* Si: the Si(001) surface with 1 As, 2 P and 2 H added, structure b3f18b: PBEsol ΔE vs. initial structure -2.41 eV
* MoS2: monolayer MoS2 with 1 H added and 3 Mo removed, structure fb6acd: PBEsol ΔE vs. initial structure -3.02 eV
* SiC: 4H-SiC with 2 C added and 1 Si removed, structure 8dca1e: r2SCAN meta-GGA ΔE vs. initial structure -0.91 eV
* In2O3: In2O3 with 1 F and 2 H added, structure f8e3c7: PBEsol ΔE vs. initial structure -0.43 eV
* Cu: the Cu(111) surface with 1 F and 2 S added, structure a04455: PBEsol ΔE vs. initial structure 1.18 eV
* AlN: AlN with 1 C and 3 O added, and 1 Al and 2 N removed, in charge state −1, structure 5e7e69: PBEsol ΔE vs. initial structure -0.39 eV
* InP: InP with 1 P, 1 Si, 1 Zn and 1 H added, and 2 In removed, structure b08dfa: PBEsol ΔE vs. initial structure -2.85 eV
* HfO2: monoclinic HfO2 with 1 Cu, 1 F and 1 H added, and 1 O removed, in charge state +1, structure d465d1: PBEsol ΔE vs. initial structure -1.24 eV
* SiO2: α-quartz with 3 C and 1 H added, and 3 Si removed, in charge state +1, structure 1b95ac: r2SCAN meta-GGA ΔE vs. initial structure -0.17 eV
* ZrO2: monoclinic ZrO2 with 2 Al and 1 O added, and 2 Zr removed, in charge state −1, structure b21fac: r2SCAN meta-GGA ΔE vs. initial structure -0.60 eV
* Ge: the Ge(001) surface with 3 P and 3 H added, structure b509d9: PBEsol ΔE vs. initial structure 0.11 eV
* configuration 006474 of GaN after removal of 1 Ga and incorporation of 1 F, 1 N and 1 Si: PBEsol ΔE vs. initial structure -0.57 eV
* MgO: MgO with 1 C and 2 O added, and 2 Mg removed, in charge state −2, structure 367bcf: PBEsol ΔE vs. initial structure -2.22 eV
* Al2O3: α-Al2O3 with 1 Al and 1 H added, in charge state +2, structure 64d459: PBEsol ΔE vs. initial structure -3.50 eV